DFT results

crystal  space group  system  functional  remark  total (electronic + ionic) dielectric constant
KIrSe2  R-3m  -  GGA-PBEsol  doubtful  12.8
KSSeTl  Ima2  +2.25% uniaxial strain along [010], other dimensions held  r²SCAN  -  11.6
scheelite-type AsBiO$_4$  -  -0.5% biaxial strain in the (110) plane  r²SCAN  -  31.8
BeTe  P42/mnm  -1% uniaxial strain along [110]  r²SCAN  -  7.9
Al$_6$InP$_7$  R3m  -  r²SCAN  -  9.9
Au$_2$BaO$_4$  I4$_1$/a  -1.2% uniaxial strain along [001]  GGA-PBEsol  -  10.7
Mg3Be2CdTe6  Cm  -  GGA-PBEsol  -  9.1
O$_4$PtZn$_2$  Cmmm  -  r²SCAN  -  14.0